| Crystal | Space group | Theory | net magnetic moment μ [μ_B/atom] |
|---|---|---|---|
| monoclinic C2N2Cl4 | P21/c, #14 | r2SCAN+rVV10 | 0.00 |